DFT results

Within DFT (r2SCAN), Au7Zn2 [P-3m1] is found to have an optical reflectivity R at 450 nm of 50 %, an optical reflectivity R at 550 nm of 74 %, an optical reflectivity R at 633 nm of 88 % and an optical reflectivity R at 650 nm of 89 %. Mg2SnNb2O8 [C2/c] was studied in DFT (r2SCAN), where its calculated density equals 4.93 g cm⁻³. Within r²SCAN+rVV10, KLuPo2 [#166] is found to have an n-type DOS effective mass of 1.4 m_0, a CB effective density of states at room temperature of 4.3e+19 per cm³, an E_CB2 − E_CB1 of 1.40 eV, a hole effective mass of 0.42 m_0, an effective hole mass for density of states calculations of 0.84 m_0 and a valence band effective density of states Nv at room temperature of 1.9e+19 per cm³. Within r²SCAN+rVV10, (C3H5ON2)(NO3) [Cc] is found to have an elastic modulus c46 of -1.4 GPa. Within DFT (r2SCAN), MgAu2Zn2 [#139] is found to have an unscreened plasma frequency of 6.92 eV, a root mean square (RMS) electron velocity on the Fermi surface of 10.9 ×10⁵ m/s, a bulk resistivity × electron mean free path of 11.6 ×10⁻¹⁶ Ω m², a minimum unscreened plasma frequency of 6.71 eV, a highest plasma frequency ωp in any direction of 7.32 eV and a best-axis ρλ of 9.76 ×10⁻¹⁶ Ω m². Within r²SCAN+rVV10, Cs2LaNpS4 [#164] is found to have a hole eff. mass (ab plane) of 1.2 m_0. C7H11Cl4N2Sb [#15] was studied in hybrid DFT (HSE06), where its calculated band-gap energy equals 4.11 eV. Within DFT (r2SCAN), Y10Mn13C18 [#217] is found to have a d ln M/d ln V of 2.47 and an inverse volume compressibility of 140 GPa. Y2NiSn4 [#38] was studied in DFT (r2SCAN), where its mean Bader effective charge QB of Y equals 1.61 e, its mean Bader effective charge QB of Ni equals -0.68 e and its mean Bader effective charge QB of Sn equals -0.64 e. Within DFT (r2SCAN), Sc8C3As2 [#12] is found to have a Vzz(As) of -6.59 ×10²¹ V/m², an EFG asymmetry parameter η at the As site of 0.15, an absolute value of eQV_zz/h at the arsenic nucleus of 49.6 MHz and a highest As NQR frequency of 24.9 MHz. LiVTeO6 [#163] was studied in DFT (r2SCAN), where its oxygen 2p occupation number per atom equals 4.9 and its centroid of the occupied O 2p PDOS (E_VBM = 0) equals -2.17 eV. Ba2Sc2Sb2S [I4/mmm] was studied in r²SCAN+rVV10, where its unscreened plasma frequency equals 2.11 eV, its root mean square (RMS) electron velocity on the Fermi surface equals 2.34 ×10⁵ m/s, its bulk resistivity × electron mean free path equals 29.6 ×10⁻¹⁶ Ω m², its minimum unscreened plasma frequency equals 1.49 eV, its highest plasma frequency ωp in any direction equals 2.36 eV and its best-axis ρλ equals 24.4 ×10⁻¹⁶ Ω m². Within DFT (r2SCAN), Mg5Ga3 [#140] is found to have a mean interband ε″ (800–2500 nm) of 73. Within r²SCAN+rVV10 shifted to the HSE06 gap, K2NaUSe4 [P2/m] is found to have a calculated absorption edge offset above Eg of 0.19 eV, a direct absorption onset at α = 10 μm⁻¹ of 2.59 eV, a linear absorption coefficient (direct transitions, 589 nm) of 3.3 per μm and a maximum theoretical PV efficiency for a 0.5-micrometer-thick absorber (direct absorption only) of 20.1 %. Within DFT (r2SCAN), Fe2Pd6Au [C2/m] is found to have a closest Fe–Pd contact distance of 2.68 angstrom and a closest Pd–Au contact distance of 2.73 angstrom. Within r²SCAN+rVV10, RbKSiSe3 [#12] is found to have a me*[010] of 0.65 m_0, an effective mass mn* for electrons 21° away from [101] of 0.68 m_0 and an effective mass mn* for electrons 2° away from [10−1] of 2.6 m_0. Within r²SCAN+rVV10, Fr2NaTlCl6 [Fm-3m] is found to have a mean Bader effective charge QB of Fr of 0.89 e, a mean Bader effective charge QB of Na of 0.88 e, a mean Bader effective charge QB of Tl of 1.42 e and a mean Bader effective charge QB of Cl of -0.68 e. InTi3N2 [#194] was studied in DFT (r2SCAN), where its In-5s N(EF) per eV per In atom equals 0.007, its In-5p N(EF) per eV per In atom equals 0.089, its Ti-3d N(EF) per eV per Ti atom equals 0.95 and its N-2p N(EF) per eV per N atom equals 0.11. Within r²SCAN+rVV10, Ba6ZrS8 [Fm-3m] is found to have a CBM effective mass of 0.73 m_0. KBiMnCl6 [#163] was studied in r²SCAN+U+rVV10 shifted to the HSE06 gap, where its n(E ⊥ c) at 589 nm equals 1.90 and its real part of the refractive index for E ∥ c at 589 nm equals 1.85. Sc4Ru3Sn [#166] was studied in DFT (r2SCAN), where its imaginary part of the dielectric constant due to interband transitions at 0.5 eV equals 55, its imaginary part of the dielectric constant due to interband transitions at 0.75 eV equals 43, its imaginary part of the dielectric constant due to interband transitions at 1 eV equals 43, its imaginary part of the dielectric constant due to interband transitions at 1.25 eV equals 28, its imaginary part of the dielectric constant due to interband transitions at 1.5 eV equals 23 and its imaginary part of the dielectric constant due to interband transitions at 2 eV equals 13. Within DFT (r2SCAN), HfTa2Mo [#123] is found to have an optical reflectivity R at 450 nm of 53 %, an optical reflectivity R at 550 nm of 55 %, an optical reflectivity R at 633 nm of 56 % and an optical reflectivity R at 650 nm of 56 %. CdPuF5 [C2/c] was studied in DFT (r2SCAN), where its saturation magnetization equals 0.46 T. SrCaIr2N2 [#115] was studied in DFT (r2SCAN), where its bulk modulus B0 equals 123 GPa. Ba5Pt2AlO11 [#62] was studied in DFT (r2SCAN), where its DOS at the Fermi level (SOC included) equals 0.34 per eV per atom. Within DFT (r2SCAN), Pt2Cu3Au3 [#71] is found to have a DOS at the Fermi level (SOC included) of 0.45 per eV per atom. Within DFT (r2SCAN), Sr2Pd3GaGe4 [#115] is found to have a spectral width of the indefinite-permittivity range of 0.00 eV and a mean interband ε″ (800–2500 nm) of 36. Within r²SCAN+rVV10, La2ZnSnBi3 [P-4m2] is found to have a (ρλ)_max (worst transport axis) of 52.2 ×10⁻¹⁶ Ω m². Ca2Rh4InGa3 [#115] was studied in DFT (r2SCAN), where its mean atomic volume equals 18.8 Å^3/atom. Within DFT (r2SCAN), silver chromium diselenide (AgCrSe2) [#166] is found to have an n-type DOS effective mass of 3.1 m_0, a CB effective density of states at room temperature of 1.3e+20 per cm³, a gap to the next-higher conduction band in the same spin channel of 0.79 eV, a hole effective mass of 0.50 m_0, an effective hole mass for density of states calculations of 1.0 m_0 and a valence band effective density of states Nv at room temperature of 2.7e+19 per cm³. The 193Ir Mössbauer spectrum of Y3Ir2PtIn3 [P-62m] was studied in DFT (r2SCAN), where its Ir isomer shift relative to Ir metal equals 1.21 mm/s. Within DFT (r2SCAN), Sc2Pt4GaAl [#164] is found to have a scandium 3d occupation number per atom of 1.7, a mean energy of the filled scandium 3d states measured from the Fermi level of -2.58 eV, a platinum 5d occupation number per atom of 9.0, a mean energy of the filled platinum 5d states measured from the Fermi level of -3.68 eV, a gallium 4s occupation number per atom of 1.3 and a mean energy of the filled gallium 4s states measured from the Fermi level of -7.08 eV.